PBEsol on HSE06 geometries run on wurtzite gallium nitride, Ru_Ga, charge 0, spin 1/2, about Cs symmetry, nucleus: Ga with 4 N at 1.94 to 1.95 Å, 3.17 Å from the atom with the most spin, mean of 2 alike (remark: the isotropic part lacks core polarization) finished: isotropic hf interaction constant a of ⁶⁹Ga = -9.52 MHz, Ga-69 dipolar hyperfine constant A_dip (A∥ = A_iso + 2A_dip) = 1.27 MHz
binary-encounter-Bethe (BEB) theory on G0W0 levels//ωB97X-D3(BJ) run on gaseous Ti(CH2SiMe3)Cl3, name: trichloro(trimethylsilylmethyl)titanium (remark: not checked against measurements) finished: maximum total electron-impact ionization cross section = 29.5 Å², electron impact energy at maximum σ_ion = 70 eV
DFT-HSE06 run on Si₂N₂O (disilicon dinitride oxide) (Cmc2₁), B_Si-P_Si complex, charge -1, spin 1/2, about C1 symmetry, nucleus: P with 1 O at 1.65 Å and 3 N at 1.68 to 1.74 Å, part of the defect and with the most spin (remark: this charge is never the stable one; the isotropic part lacks core polarization) finished: A_iso(³¹P) = 1610 MHz, dipolar ³¹P hyperfine coupling T (A∥ = A_iso + 2T) = 123 MHz
PBEsol on r2SCAN geometries run on K at an Zr site in a-Ru₅₀Zr₅₀, averaged over the different sites (remark: not checked against measurements; a learned potential made the glass; only 1 site gave a value) finished: formation energy of the substitutional atom, bulk K and Zr references = 4.46 eV
B3LYP-D4/C-PCM run on intermediate in the aqueous cleavage of the Ge-N bond of Ge(OH)3-NHGeH3 (a cluster model of germanium oxynitride) by water, 3 further explicit waters, in pure water, associative path; at this point: adduct finished: length of the Ge–N bond to the leaving group = 2.052 Å
DD-PBE0 on HSE06 geometries run on low quartz (silica), P_Si-Sn_Si complex, charge 0, spin 1/2, about C1 symmetry, nucleus: Sn with 4 O at 1.96 to 2.17 Å, part of the defect and with the most spin (remark: the isotropic part lacks core polarization) finished: isotropic component of the tin-119 hyperfine tensor = -16271 MHz, anisotropic part (A∥ − a)/2 of the ¹¹⁹Sn hyperfine interaction = -233 MHz
r2SCAN+rVV10 run on single adsorbed tantalum atom on (111)-oriented aluminum strained 1.5% in biaxial tension (remark: the adatom is metastable, as it's lower once it enters or rearranges the surface) finished: energy change when the adatom swaps with a surface atom = -3.244 eV
LAK on r2SCAN geometries run on amorphous indium gallium zinc oxide with an atomic ratio of In:Ga:Zn = 1:3:6, O atom (bonded to 1 In, 1 Ga and 2 Zn; to 1 Ga and 2 Zn without the defect; 3.92 Å from the defect) at interstitial H (charge -1; as H on metal; nearest metals Zn at 1.7 Å, Zn at 1.8 Å, Zn at 1.9 Å, Zn at 2.4 Å and Ga at 3.1 Å) (remark: such values missed their lab check; a learned potential made the glass; usually not the lowest form at this charge; includes a lasting rearrangement of the glass) finished: oxygen-17 quadrupolar coupling C_Q = -3.01 MHz
DD-PBE0 on HSE06 geometries run on beta-silicon carbide, C_Si-N_C complex, 3C polytype, charge 0, spin 1/2, about C3v symmetry, nucleus: C with 4 Si at 1.87 to 1.89 Å, 3.55 Å from the atom with the most spin, mean of 3 alike finished: A_iso(¹³C) = 10.9 MHz, dipolar ¹³C hyperfine coupling constant T (A∥ = a_iso + 2T) = 0.20 MHz, site spin magnetisation (Voronoi-cell integration) = 0.001 electrons
harmonic transition-state theory on rev-vdW-DF2 run on SiCl₃* → SiCl₂* + Cl* on a RuSi(110) slab (CsCl type, Ru/Si-terminated) with a preadsorbed Si coverage of 14.4 nm⁻², supercell area of 0.97 nm² (remark: this method missed its lab check on clean surfaces' barriers) finished: log10 of the forward rate coefficient in s⁻¹ at 200 °C = 6.2, log10 of the forward rate coefficient in s⁻¹ at 300 °C = 7.3, log10 of the forward rate coefficient in s⁻¹ at 400 °C = 8.1
RPBE at r2SCAN's lattice run on cubic Sc2O3 (Ia-3), vacancy of O next to interstitial H, charge -1, C1 symmetry finished: mean bond length d_H–Sc from the defect H to its 2 nearest Sc atoms (80-atom host supercell, 1×1×1 k-mesh) = 1.973 Å
r2SCAN + Landauer transport run on Ru at the Σ5 (001) twist grain boundary in bcc Mo, substituting for Mo, 1.01 solute atoms per nm² (remark: this method missed its lab check on pure metals' clean boundaries; may not be converged) finished: solute-induced increase in specific grain boundary resistance = 0.030 fΩ m², area-specific resistance = 1.15 fΩ m², electron reflection coefficient R (mean) = 58.7 %, Landauer–Büttiker conductance per unit area = 0.5105 ×10¹⁵ S/m²